Calculations on AlCuCoTa [No. 216] with DFT-r2SCAN yield a 3p orbital population per Al atom (occupied states) of 2.7 and a centre of gravity of the occupied Al 3p states with respect to the Fermi energy of -3.85 eV. With DFT-r2SCAN, we obtain for K3NpV2S6 [C2/m] an absolute value of the spin moment μ$_S$ at the Np site (SOC included) of 2.96 μB, an absolute value of the spin moment μ$_S$ at the V site (SOC included) of 2.10 μB and a net spin moment with SOC of 7.87 μB per formula unit. Calculations on PuCu$_2$AgCl$_8$ [No. 2] with r2SCAN+rVV10 yield a nearest-neighbour Cu–Cl distance of 2.24 Å, a nearest-neighbour Pu–Cl distance of 2.58 Å and a nearest-neighbour Ag–Cl distance of 2.61 Å. With DFT-r2SCAN, we obtain for C15 Ir$_2$Ho a formation energy per atom of -0.92 eV per atom. Calculations on MgRb$_2$HF$_3$ [No. 71] with r2SCAN shifted to the HSE06 gap yield a zero-frequency electronic refractive index of 1.50, a high-frequency dielectric constant of 2.25, a n at 589 nm of 1.51, a Δn(λ → ∞) of 0.009, a birefringence (λ = 589 nm) of 0.010 and a V-number of 65. Calculations on AgZn14Al [Amm2] with DFT-r2SCAN yield an average Ag Bader charge of -0.69 e, an average Zn Bader charge of -0.02 e and an average Al Bader charge of 1.02 e. With DFT-r2SCAN, we obtain for CuHf$_4$Si [No. 124] an unscreened plasma energy of the conduction electrons of 3.00 eV, a lowest unscreened intraband plasma energy over electric-field directions of 2.52 eV, a lowest-energy plasmon of 17.08 eV, a total solar absorptance of an opaque surface of 41 %, a T$_{vis}$ of a 10 nm film of 27 % and a hyperbolic spectral bandwidth Δ(ħω) of 0.00 eV. With DFT-r2SCAN, we obtain for CaP$_2$O$_6$ [No. 15] an average Ca Bader charge of 1.68 e, an average P Bader charge of 3.88 e and an average O Bader charge of -1.57 e. With DFT-r2SCAN, we obtain for NaLa$_2$C$_3$O$_9$F [No. 187] a pressure derivative of the band gap of 60.4 meV/GPa, a calculated ∂E$_g$/∂(ln V) of -5.87 eV, a calculated logarithmic volume derivative of the minimum direct bandgap of -5.88 eV and an inverse volume compressibility of 97.2 GPa. With r2SCAN+U, we obtain for VCe$_2$RaO$_5$ [No. 71] a c-axis electron effective mass of 0.69 m_0, an electron effective mass along the b axis of 0.94 m_0 and an electron effective mass along a of 4.1 m_0. With DFT-r2SCAN, we obtain for Sc6InAl [P4/mmm] a nearest-neighbour Sc–Al distance of 3.14 Å, a shortest Sc–Sc bond length of 3.14 Å and a nearest-neighbour Sc–In distance of 3.17 Å. With r2SCAN+rVV10, we obtain for AlAuSe$_2$ [No. 84] an elastic constant C$_{16}$ of 1.1 GPa. With DFT-r2SCAN, we obtain for Sc$_8$As$_3$PTe$_4$ [No. 166] an imaginary part of the interband dielectric function at 0.5 eV of 5.7, an imaginary part of the interband dielectric function at 0.75 eV of 3.0, an imaginary part of the interband dielectric function at 1 eV of 2.0, an imaginary part of the interband dielectric function at 1.25 eV of 4.9, an imaginary part of the interband dielectric function at 1.5 eV of 10 and an imaginary part of the interband dielectric function at 2 eV of 8.3. With DFT-r2SCAN, we obtain for NpCa$_2$Rb$_2$O$_6$ [No. 12] a site-projected magnetic moment of Np of 1.03 μB. Calculations on Ni$_3$Zr$_7$ [No. 186] with DFT-r2SCAN yield an electric field gradient (EFG) V$_{zz}$ at nickel nuclei of 8.19 ×10²¹ V/m², a Ni quadrupolar asymmetry parameter η$_Q$ of 0.11, an unsigned quadrupole coupling constant (QCC) of Ni of 32.1 MHz and a highest nuclear quadrupole resonance frequency of nickel of 16.1 MHz. Calculations on CoNbZr [No. 70] with DFT-r2SCAN yield an imaginary part of the interband dielectric function at 3 eV of 20 and an imaginary part of the interband dielectric function at 5 eV of 11.